Simulation summary

| Compound | System | Method | Remark | Shortest bond length O-La [Å] | Longest bond length O-La [Å] | Bond length O-Si (to the adsorbate) [Å] |
|---|---|---|---|---|---|---|
| bare hexagonal La2O3(0001) | surface O atom (bonded to 3 La, and to Si of the adsorbate; 0.6 Å above the adsorbate-free surface's top heavy atom) beside reacted SiCl4 (split into Cl3Si (on La and O) and Cl (on La)), coverage 0.83 per nm² | r2SCAN+rVV10 | other products may be lower | 2.65 | 2.66 | 1.59 |